Calculated properties

Pt2Te (space group P63/mmc), interstitial P | r²SCAN | binding energy of one added P atom -0.28 eV | volume that one added P atom takes up 17.2 Å³ | change of the cell's net moment with one P atom added 0.00 μB
HfZnN2 (space group P3m1), P_i | r²SCAN | binding energy of one added P atom -4.40 eV | volume that one added P atom takes up 20.0 Å³ | change of the cell's net moment with one P atom added 1 μB
Co2AlSi2 (space group P-3m1), interstitial P | r²SCAN (remark: with one Al atom pushed out of its site, with the framework broken) | binding energy of one added P atom -1.11 eV
Ge13Sb13Te32 (space group P1), P_i | r²SCAN+rVV10 | binding energy of one added P atom -0.88 eV | volume that one added P atom takes up 22.0 Å³ | change of the cell's net moment with one P atom added 0.00 μB
Mg4NaP3 (space group R-3m), P_i | r²SCAN | binding energy of one added P atom -1.74 eV | volume that one added P atom takes up 32.1 Å³ | change of the cell's net moment with one P atom added 1 μB
Zn4Ni15Mn (space group P4/mmm), P_i | r²SCAN | binding energy of one added P atom 0.10 eV | volume that one added P atom takes up 17.5 Å³ | change of the cell's net moment with one P atom added -3.35 μB
TaGe (space group P213), P_i | r²SCAN | binding energy of one added P atom -2.45 eV | volume that one added P atom takes up 13.8 Å³ | change of the cell's net moment with one P atom added 0.00 μB
GaHf2C (space group P63/mmc), P_i | r²SCAN (remark: with one Ga atom pushed out of its site, with the framework broken) | binding energy of one added P atom 1.17 eV
Fe7Mn2 (space group P-3m1), P_i | r²SCAN | binding energy of one added P atom -0.15 eV | volume that one added P atom takes up 12.9 Å³ | change of the cell's net moment with one P atom added -0.35 μB
AlCo28 (space group I-43m), P_i | r²SCAN | binding energy of one added P atom -1.31 eV | volume that one added P atom takes up 15.0 Å³ | change of the cell's net moment with one P atom added -1.51 μB
InTe5 (space group Cm), P_i | r²SCAN+rVV10 | binding energy of one added P atom -0.44 eV | volume that one added P atom takes up 50.8 Å³ | change of the cell's net moment with one P atom added 0.00 μB
Ni4ZrHf2Si4 (space group Immm), P_i | PBEsol | binding energy of one added P atom -1.74 eV | volume that one added P atom takes up 17.6 Å³ | change of the cell's net moment with one P atom added 0.00 μB
TaLiO2 (space group P63/mmc), P_i | r²SCAN (remark: may include the filling of a band) | binding energy of one added P atom -6.01 eV
Ta3Ge (space group P42/n), P_i | r²SCAN | binding energy of one added P atom -0.17 eV | volume that one added P atom takes up 15.0 Å³ | change of the cell's net moment with one P atom added 0.00 μB
PdFe3 (space group Fm-3m), P_i | r²SCAN | binding energy of one added P atom -1.78 eV | volume that one added P atom takes up 18.1 Å³ | change of the cell's net moment with one P atom added -2.68 μB
Ca4Ni3C3N2 (space group C2/m), P_i | r²SCAN | binding energy of one added P atom -0.13 eV | volume that one added P atom takes up 12.1 Å³ | change of the cell's net moment with one P atom added 0.00 μB
LuAM (space group P21/c), P_i | r²SCAN | binding energy of one added P atom -3.90 eV | volume that one added P atom takes up 15.0 Å³ | change of the cell's net moment with one P atom added 1 μB
Heusler SnMnCo2, P_i | r²SCAN | binding energy of one added P atom -2.83 eV | volume that one added P atom takes up 26.6 Å³ | change of the cell's net moment with one P atom added 1.89 μB
GaNi15Mn4 (space group P4/mmm), P_i | r²SCAN (remark: with the framework broken) | binding energy of one added P atom -0.15 eV
Al5Ti2Sc (space group I4/mmm), P_i | r²SCAN (remark: with the framework broken) | binding energy of one added P atom -0.65 eV
ordered Mg0.25Hg0.75Te (space group P-43m), P_i | r²SCAN+rVV10 | binding energy of one added P atom -2.19 eV | volume that one added P atom takes up -7.5 Å³ | change of the cell's net moment with one P atom added 1 μB
Ti2GeSi3 (space group Pmmn), interstitial P | r²SCAN | binding energy of one added P atom -4.05 eV | volume that one added P atom takes up 27.2 Å³ | change of the cell's net moment with one P atom added 0.00 μB
L12 Ni3Mn, P_i | r²SCAN | binding energy of one added P atom -0.29 eV | volume that one added P atom takes up 16.8 Å³ | change of the cell's net moment with one P atom added -0.08 μB
Nb3HfC4 (space group Pm-3m), P_i | r²SCAN (remark: with one C atom pushed out of its site) | binding energy of one added P atom -4.74 eV | volume that one added P atom takes up 20.7 Å³